Computed values

HSE06 hybrid DFT gives the (110) facet of Ta₃Ru₂Al (P4/mmm, #123) (d_slab = 6.3 Å) a calculated bandgap energy of 0.0 eV.
r2SCAN meta-GGA gives ordered CoIn₀.₂₅Al₀.₇₅ (Pmmm, #47) a calculated bandgap energy of 0.0 eV.
HSE12 predicts that the (001) facet of barite (barium sulfate) (d_slab = 10.7 Å) has a calculated bandgap energy of 7.3 eV.
HISS predicts that Cs2Ge3Te5 (C2/m) has a calculated bandgap energy of 0.3 eV.
r2SCAN+rVV10 predicts that the (10-10) surface of V5Cr (P63/mmc) (12.8 Å film) has a calculated bandgap energy of 0.0 eV.
HSE06 hybrid DFT predicts that the (110) surface of Ti3NbFe2 (P4/mmm) (6.2 Å film) has a calculated bandgap energy of 0.0 eV.
r2SCAN+rVV10 predicts that the (110) surface of MgScHfFe (P4mm) (6.5 Å film) has a calculated bandgap energy of 0.0 eV.
r2SCAN meta-GGA gives the (100) facet of Fe₂Pt₄Pd₃ (C2/m, #12) (d_slab = 8.2 Å) a calculated bandgap energy of 0.0 eV.
rev-vdW-DF2 gives the (010) facet of Pd₆NiAl₂ (Fmmm, #69) (d_slab = 10.3 Å) a calculated bandgap energy of 0.0 eV.
HSE06 hybrid DFT gives the (110) facet of Ba₂Sr₆Ca (C2/m, #12) (d_slab = 10.8 Å) a calculated bandgap energy of 0.0 eV.
HSE06 hybrid DFT predicts that the (110) facet of LaYAgCu (F4̄3m, #216) (d_slab = 7.6 Å) has a calculated bandgap energy of 0.0 eV.
HISS predicts that the (100) surface of Sr2Ag2Ga (C2/c) (5.0 Å film) has a calculated bandgap energy of 0.0 eV.